Simulation summary

## AuIn (P4/mmm)
PET-OMat-S (machine-learned potential) results
volume: 21 Å³/atom

## PtAlPb (Imma)
DFT-PBE results
volume: 20 Å³/atom

## ScGaAl6N8 (Pm)
PET-OMAD-S (machine-learned potential) results
lowest optical phonon at the zone centre (negative if imaginary): 126.5 cm⁻¹

## Ag10Cu2Sn3Sb (Pm), +0.8% uniaxial strain along [010]
DFT-PBE results
density of states within about 0.4 eV of the Fermi level: 0.264 states/eV per atom

## MoSe2, nanosheet, on the lattice of MoS2
HSE06@PBE results
electron affinity: 3.4 eV

## CdI2-type HfS2, -3% biaxial strain in the (0001) plane
GW (G0W0 from PBE) results
theoretical band gap: 1.4 eV
experiment: unstrained HfS2 (P-3m1): band gap = 1.96 eV (indirect)

## ordered Si0.25Ge0.75C (P-43m), -1.5% biaxial strain in the (111) plane
DFT-PBEsol results
energy relative to the unstrained cell: 8.651 meV/atom
mean in-plane stress, positive in tension: -8.160 GPa

## ordered TaSe1.5S0.5, nanosheet
PW91 results
density of states within about 0.2 eV of the Fermi level: 0.713 states/eV per atom

## V3RuCo2Si3 (Imm2)
DFT-PBEsol results
theoretical band gap: 0.0 eV

## ordered Cd0.5Zn0.5Se (P-4m2)
DFT-PBEsol results
shear modulus (Hill average): 20.93 GPa
Young's modulus (Hill average): 56.12 GPa
elastic constant C11: 91.78 GPa
elastic constant C12: 32.48 GPa
elastic constant C13: 50.66 GPa

## WMoRh3Al7 (P312)
DFT-PBE results
lattice constant a: 4.950 Å
lattice constant c: 8.442 Å
density: 7.206 g/cm³
mean distance to the nearest neighbour: 2.643 Å

## HfVO4 (Cmmm), at 8 GPa
PBE+U results
net magnetic moment: 0.2 μB/atom

## Ge4SSe2Te (Pm)
DFT-HSE06 results
theoretical band gap: 1.0 eV

## LiInBr4 (P3m1)
PBE+D3(BJ) results
theoretical smallest direct gap: 0.309 eV

## Li2H2SbCl (Pm), at 5 GPa
DFT-HSE06 results
theoretical smallest direct gap: 1.090 eV

## HfZr3O8 (P-4m2), -0.8% biaxial strain in the (001) plane
DFT-PBEsol results
remark: doubtful
hole mass (harmonic mean over directions): 1.211 m_e